Simulation summary

Task: estimate the r2SCAN+rVV10 result for a restructured, hydroxylated tetragonal-phase SrTiO₃(001) slab, SrO-terminated, with OH bridging pairs of Sr and lattice OH, with 5.0 HF per square nanometre adsorbed (1.21 nm² cell) (remark: a rebuilt layer, which a real surface needn't reach).
Answer: shift of the vacuum level from the unmodified surface (against the potential deep in the slab) 0.86 eV

Q: What does HSE06 give for scandium replacing aluminum paired with zirconium replacing aluminum in wurtzite aluminum nitride (charge 0, spin 1/2, about C1 symmetry, nucleus: Al with 4 N at 1.88 to 1.89 Å, 5.31 Å from the atom with the most spin) (remark: the isotropic part lacks core polarization)?
A: The principal ²⁷Al hyperfine value (smallest in size) is 14.1 MHz, the principal ²⁷Al hyperfine value (middle in size) is 14.2 MHz and the principal ²⁷Al hyperfine value (largest in size) is 16.3 MHz.

Task: estimate the r2SCAN+rVV10 result for an isolated In adatom at the B-type step (triangular microfacet) on Ru(0001) (remark: this method missed its lab check on barriers; the program warned about an electronic state; the slab's magnetism may be an artefact).
Answer: barrier for descending the step by a hop, from its upper edge 0.399 eV

Q: What does ωB97M-V//r2SCAN+rVV10 give for the reaction Mn(NMe3)2* + 2 Cl* → Mn vacancy + MnCl2(NMe3)2(g) at a top Mn atom (originally bonded to 5 Cl) on (10-14) MnCl₂ surface (1.58 nm² cell) (remark: not checked against measurements; a state may be metastable)?
A: The desorption energy of the etch product is 2.30 eV.

Q: What does LAK with a full core hole on r2SCAN geometries give for an O atom (neighbours Ga at 1.85 Å (which has 5 O), Zn at 1.89 Å (4 O), Ga at 1.89 Å (4 O)) in amorphous indium gallium zinc oxide with an atomic ratio of In:Ga:Zn = 4:2:3 (defect-free, quenched sample 6, 1 eV broadening, energy scale calibrated to ZnO's measured peak) (remark: such values missed their lab check; a learned potential made the glass)?
A: The onset of the O K-edge absorption (where the cross-section reaches 0.25 Mb) is 532.58 eV, the centroid of the O K-edge absorption (over 528 to 548 eV) is 538.63 eV, the peak energy of the O K-edge absorption (1st of 2 peaks) is 535.0 eV and the peak energy of the O K-edge absorption (2nd of 2 peaks) is 538.2 eV.

Task: estimate the ωB97M-V//ωB97X-D3(BJ) result for the gas-phase dissociation SbCl2(NiPr2)⁺ → SbCl2 + NiPr2⁺ (rearranged) (remark: not checked against measurements; the ion is at best metastable).
Answer: dissociation energy at 0 K -0.78 eV

Q: What does PBEsol ΔSCF on HSE06 geometries give for an O atom (bonded to 1 Ga at 1.89 Å, 2 Zn at 2.00 to 2.02 Å and 1 Hf at 2.32 Å; 2.8 Å from the defect's centre; 0.6 Å into the amorphous InGaZn4O7 from the interface) at an O vacancy with 2 N in place of 2 O beside it (charge 0; 1.1 Å into the amorphous InGaZn4O7 from the interface) in a stack of a-HfO₂/a-InGaZn₄O₇ stack (remark: atoms' shifts narrowly missed their lab check; one small model of the interface; includes a wider rearrangement of the stack)?
A: The core-level O 1s binding-energy shift (relative to the same atom without the defect) is -0.78 eV, the initial-state part of the O 1s shift (relative to the same atom without the defect) is -0.64 eV and the final-state (screening) part of the O 1s shift (relative to the same atom without the defect) is -0.14 eV.

Task: estimate the LC-ωPBE-D3(BJ)/SMD//B3LYP-D4 result for the aqueous cleavage of the Si-Si bond of SiF-Si at a corner of a ten-atom cage cut from silicon and capped with H, as on a (111) face (a cluster model of silicon) by acid hydrolysis with H3O⁺ (3 further explicit waters, etchant at 1 mol/L, associative path) (remark: this method missed its lab check; the change with temperature is unreliable; rough, as its top isn't a saddle; a lower path may exist; probably too high, as the hydronium must stay beside the bond).
Answer: log10 of the Eyring rate per bond in s⁻¹ (80 °C, 1 mol/L of etchant) -16.4 and log10 of the Eyring rate per bond in s⁻¹ (160 °C, 1 mol/L of etchant) -12.9

Task: estimate the HSE06 result for Gd on Sn's site in Zn2SnO4 in P4122 (with the pure elements as reservoirs) (remark: the guest's 4f shell is frozen; not checked against measurements).
Answer: formation energy with Fermi level in mid gap -2.16 eV, most stable charge with Fermi level in mid gap -1 e, formation energy with Fermi level at valence band top (charge +1) -2.07 eV and formation energy with Fermi level at valence band top (charge -1) -0.51 eV

Task: estimate the TASK on r2SCAN geometries result for InP (F-43m) with Ca on 1.56% of the In sites (3.1×10²⁰ cm⁻³) (periodic array of neutral dopants, at the undoped r2SCAN+rVV10 lattice, no spin-orbit coupling) (remark: the same calculation in HSE06 missed its lab check).
Answer: rise of the absorption edge (undoped host with as many holes in rigid bands) 0.213 eV, optical effective mass (undoped host with as many holes in rigid bands) 0.487 m_e and unscreened plasma energy (undoped host with as many holes in rigid bands) 0.932 eV

Task: estimate the rev-vdW-DF2 result for the band of the rock of CH2 bonded to Al and C (mixed with the Al-O stretch of OH bonded to Al and Hf; bend of OH bonded to Al and Hf; the higher in wavenumber of 2 such; one mode per cell) at the reacting site after the step O-H* + AlEt3 → O-AlEt2* + C2H6 on hydroxylated m-HfO₂(-111) with 2.3 terminal and 2.3 bridging OH groups per nm² (1.3 nm² cell) (remark: such values missed their lab check in r2SCAN+rVV10; the product may have lower forms).
Answer: harmonic wavenumber 619 cm-1

Q: What does r2SCAN ΔSCF give for germanium replacing zirconium paired with germanium replacing zirconium in monoclinic zirconia in No. 14 (charge 0, atom: O with 1 Ge at 1.88 Å and 2 Zr at 2.20 to 2.22 Å, 1.9 Å from the defect) (remark: such values missed their lab check)?
A: The core-level O 1s binding-energy shift (relative to the same site in the perfect crystal) is -0.08 eV, the core-level O 1s binding-energy shift (relative to the mean over O's sites in the perfect crystal) is 0.14 eV, the initial-state part of the O 1s shift (relative to the same site in the perfect crystal) is 0.00 eV and the final-state (screening) part of the O 1s shift (relative to the same site in the perfect crystal) is -0.08 eV.

Q: What does PBEsol give for Ag on the Al sublattice at the Σ5 (310)[001] symmetric tilt GB of Cu3Au-type Al₃Sc (one solute atom per 1.06 nm²) (remark: not checked against measurements)?
A: The Rice-Wang change in the work of separation per solute atom (negative if embrittling) (solute at its most stable site on either fracture surface) is 0.41 eV.

Task: estimate the binary-encounter-Bethe (BEB) theory on Hartree-Fock orbitals with an ωB97M-V threshold result for gaseous Zr(NHMe)(NMe2)3 (name: tris(dimethylamido)(methylamido)zirconium) (remark: not checked against measurements).
Answer: peak total electron-impact ionization cross section 32.9 Å² and electron energy at the peak of the ionization cross section 76 eV

Task: estimate the ωB97M-V/SMD//B3LYP-D4 with 12 explicit outer waters result for [Hf(H₃SiO₄)₂(OH)₃(H₂O)]⁻(aq) (octahedral, singlet, ligand bound by 2 O, protonated at O ×6; ligand, in any protonation state: silicate).
Answer: total intrinsic atomic orbital charge on the outer waters -0.09 e

Task: estimate the optB86b-vdW on r2SCAN geometries result for Cu migration by the vacancy mechanism in ScAl in Pm-3m (on Al's site, paired with a vacancy of Al) (remark: not checked against measurements).
Answer: solute-vacancy binding energy (positive if they attract) -0.05 eV

Q: What does RPBE on rescaled r2SCAN geometries give for a freestanding [100]-oriented nanowire, 0.45 nm in diameter, of ditantalum silicide (Ta₂Si) in No. 140 (6 atoms per repeat, as Ta4Si2) (remark: not checked against measurements)?
A: The excess energy over the bulk crystal (0 K) is 2.233 eV/atom and the excess energy per nominal surface area (0 K) is 2.44 J/m².

Q: What does ωB97M(2) with measured sublimation enthalpies and rev-vdW-DF2's formation energy of the solid give for the reaction MoCl4(g) + 4 SiH3N(CH3)2(g) → MoSi2(s) + 4 CH3NCH2(g) + 2 SiCl2(g) + 8 H2(g) (remark: the same calculation in ωB97M-V missed its lab check)?
A: The reaction enthalpy at 298 K is 3.45 eV.

Q: What does r2SCAN+rVV10 give for initially bare α-Al2O3(1-102), after adsorbing 4.1 HF per nm² (1.22 nm² cell)?
A: The mean Bader charge (added F bonded to 1 Al) is -0.88 e and the mean F-Al bond length (added F bonded to 1 Al) is 1.713 Å.

Task: estimate the transition-state theory on r2SCAN+rVV10 result for an isolated Bi adatom at the B-type step (triangular microfacet) on Ir(111) (remark: this method missed its lab check on barriers).
Answer: rate per path of hopping along the step's foot (25 °C) 33 s⁻¹, rate per path of hopping along the step's foot (100 °C) 4300 s⁻¹, rate per path of hopping along the step's foot (250 °C) 1.1e+06 s⁻¹ and rate per path of hopping along the step's foot (400 °C) 2.4e+07 s⁻¹

Task: estimate the PBEsol on HSE06 geometries result for boron replacing magnesium paired with titanium replacing magnesium in rock-salt magnesium oxide (charge +2, spin 1/2, about C1 symmetry, nucleus: O with 1 Ti at 1.97 Å and 4 Mg at 2.03 to 2.12 Å, 1.97 Å from the atom with the most spin).
Answer: isotropic ¹⁷O hyperfine coupling a 2.92 MHz, axial ¹⁷O hyperfine coupling b (A∥ = a + 2b) -0.98 MHz, quadrupole coupling eQVzz/h of ¹⁷O 0.96 MHz and net spin on the atom (in its Voronoi cell) 0.001 electrons

Q: What does r2SCAN+rVV10 give for a 3-atom Fe cluster on bare Ge(100), with buckled dimers (p(2×2)) (lowest form found, including any reaction with the surface) (remark: may include a change of the surface itself; an atom lies within the surface; the lowest form lies wholly beneath the top layer; it reacts with the surface, and a lower structure may well be missing)?
A: The shortest Fe-Fe distance within the cluster is 2.53 Å, the shortest distance to a surface Ge atom is 2.38 Å, the net Bader charge on the cluster is 0.69 e, the net Hirshfeld spin moment on the cluster is 7.1 μB and the adhesion energy against the free cluster frozen in this shape (positive if bound) is 8.46 eV.

Q: What does LC-ωPBE-D3(BJ)/SMD//B3LYP-D4 with no outer waters and a literature proton hydration energy give for the aqueous equilibrium [Ru(SO4)2(H2O)4]⁻ ⇌ [Ru(SO4)2(OH)(H2O)3]²⁻ + H⁺ (ligand, in any protonation state: sulfate) (remark: the same calculation in ωB97M-V/SMD missed its lab check; the method's mean absolute error on like measurements is 4.1 log units)?
A: The pKa at 25 °C is 4.8.

Q: What does r2SCAN+rVV10 give for a free-standing (110) film of 4 cation layers cut from rutile (P42/mnm) GeO2 (2×1 cell, with 2 HCl taken up on each face per 36 Å² cell) (remark: not checked against measurements; sensitive to the arrangement of H; the k-mesh can miss a band edge)?
A: The electron affinity (from the bulk band edge, mean of both faces) is 5.42 eV.

Task: estimate the HSE06 result for silicon replacing arsenic paired with a gallium vacancy in ZB gallium arsenide (net spin 0 μB at charge 0 and 1 μB at charge -1) (remark: it has rearranged away from the named sites; the same atoms are lower as another defect; one charge is never the lowest (negative U); one vibration describes it poorly; such values missed their lab check).
Answer: effective phonon energy (charge 0, along the 0/-1 configuration coordinate) 21 meV, Huang Rhys factor (charge -1, from the geometry of charge 0) 29 and effective phonon energy (charge -1, along the 0/-1 configuration coordinate) 19 meV

Q: What does RPBE give for zirconium nitride (ZrN) in No. 225 (in compression along [100], other stresses relaxed) (remark: past the first instability in r2SCAN)?
A: The true compressive stress (at 24% compressive strain) is 312.7 GPa and the true compressive stress (at 24.5% compressive strain) is 304.1 GPa.

Task: estimate the HSE06 result for interstitial Pt in zinc-blende ZnSe in F-43m (remark: a lower state may be missing; a further charge may be stable; this method missed its lab check).
Answer: highest stable charge 2 e and lowest stable charge 0.00 e

Task: estimate the harmonic transition-state theory on rev-vdW-DF2 result for bond cleavage in WO₂* forming WO* + O* on Si-terminated tetragonal WSi₂(112) after preadsorption of 12.1 O atoms nm⁻² (1.24 nm² cell) (remark: this method missed its lab check on clean surfaces' barriers; the surface itself rearranges; the layer rearranges into a higher form than its reference, and a lower one may exist; an adsorbed state may be short-lived; may include a further rebuilding of the surface; no saddle, and the path may rise further).
Answer: log10 of the forward rate constant in s⁻¹ (200 °C) -9.8, log10 of the forward rate constant in s⁻¹ (300 °C) -5.9 and log10 of the forward rate constant in s⁻¹ (400 °C) -3.2

Task: estimate the r2SCAN result for an O atom (neighbours Ga at 1.86 Å (which has 3 O), Zn at 2.00 Å (4 O), Zn at 2.05 Å (5 O), In at 2.13 Å (5 O); 3.58 Å from the defect) at an O vacancy holding one H (charge 0; as H on metal; the missing O was bonded to 1 In and 2 Ga; nearest metals Ga at 1.7 Å, Ga at 1.9 Å, In at 2.4 Å, Ga at 3.4 Å and Zn at 3.5 Å) in amorphous In-Ga-Zn oxide (In:Ga:Zn = 1:4:1) (remark: a learned potential made the glass; it may ionize in a larger cell; this form is never the stable one in HSE06).
Answer: net s spin on the atom (in its PAW sphere) 0.008 electrons and net p spin on the atom (in its PAW sphere) 0.042 electrons

Q: What does ωB97X-D3(BJ) give for the gas-phase insertion Pt(MeCp)(CH3)3 + GeH2 → Pt(GeH2CH3)(MeCp)(CH3)2?
A: The Hirshfeld charge on the Pt in the product is 0.39 e and the Hirshfeld charge on the Ge in the product is 0.20 e.

Q: What does HSE06-D3(BJ)//r2SCAN+rVV10 with a ωB97M-V cluster correction give for the etch step (*Si)(*SiH)2SiH + I(g) → (*Si)(*SiH)2Si• + HI(g) (I• taking H) on Si(110), with one H on each top Si atom (1.25 nm² cell) (remark: not checked against measurements; without the halogen atom's spin-orbit coupling)?
A: The adsorption energy before reaction (negative if bound) is -0.30 eV and the reaction energy (from the separated reactants to the separated products) is 0.25 eV.

Q: What does rev-vdW-DF2 give for surface Al(CH₃)₂Cl splitting into Al(CH₃)Cl and CH₃, all adsorbed, on Al/Ir-terminated IrAl(110) precovered with 2.9 PF₃ per nm² (1.02 nm² cell) (remark: this method missed its lab check on clean surfaces' barriers; a bond is so stretched that an adsorbate may be little more than its pieces; it may split as it lands; the saddle has no imaginary mode on a rigid slab)?
A: The activation barrier from the adsorbed reactant is 0.21 eV.